Calculations on Sn on Ga's site near the interface of amorphous Al2O3 on amorphous InGa3Zn2O8 (0.7 Å into the amorphous InGa3Zn2O8 from interface 1) with TASK (remark: one site in one model; a metastable level in HSE06; the glass itself may hold the carrier; the same calculation in HSE06 missed its lab check) yield a defect level (+1/0) above EV of a-InGa₃Zn₂O₈ of 2.57 eV.